DFT results

| Crystal | Symmetry | System | experimental value | Method | Remark | Result |
|---|---|---|---|---|---|---|
| NbCoSn | I-4m2 | Ni substituting for Co, under -1.5% of biaxial strain in the (001) plane, 1 in 8 | - | DFT-PBEsol | - | substitutional energy 0.60 eV |
| TaSi2 | - | (0001) film, about 9 Å thick, with Sn for the outermost Si | - | DFT-PBEsol | - | density of states within about 0.2 eV of the Fermi energy 0.677 states/eV per atom |
| ordered PbCl₀.₅I₁.₅ | P3m1 | neutral I vacancy defect (VI) (site 4 of 6), vs. pure elements, 36 atoms/cell | - | PBE+D3(BJ) | - | ΔEf 2.72 eV |
| AgIn | P-6m2 | (11-20) surface, 6.4 Å film | - | DFT (LDA) | - | surface formation energy 0.81 J/m2 |
| (001) rocksalt hafnium nitride surface | - | 15.9-Å-thick slab | HfN (Fm-3m): work function 3.7 eV | DFT-r2SCAN | - | vacuum work function 2.17 eV |
| (0001) quartz-type germanium dioxide surface | - | 7.5-Å-thick slab | - | DFT (LDA) | - | average nearest-neighbour interatomic distance 1.744 Å; extent of the slab's atomic coordinates along the surface normal 5.491 Å; shortest interatomic distance d_min 1.714 Å |
| WGeSn | C2/m | - | - | DFT-PBEsol | - | theoretical band gap 0.00 eV |
| ordered GaP₀.₅As₀.₅ | R3m | C substituting for As (CAs) (site 1 of 2), 1 out of 8 | - | DFT-PBE | doubtful: it includes the strain energy of another functional's geometry | substitutional energy 2.65 eV |
| Li3Al2 | R-3m | - | - | rev-vdW-DF2 | - | density of states within about 0.2 eV of the Fermi energy 0.198 states/eV per atom |
| (112̄0) AlBN₂ surface | P3m1 | 7.1-Å-thick slab | - | r²SCAN+rVV10 | doubtful: it includes the strain energy of another functional's geometry | surface formation energy 1.44 J/m2 |
| VTi₃O₈ | Pm | - | - | PBE+U | doubtful | theoretical largest energy gap near the Fermi level 1.805 eV |
| NbBaSbO₆ | P312 | - | - | DFT-r2SCAN | - | transverse wave speed cT in a polycrystalline solid 2.696 km/s; Debye temperature from elastic constants 358.2 K |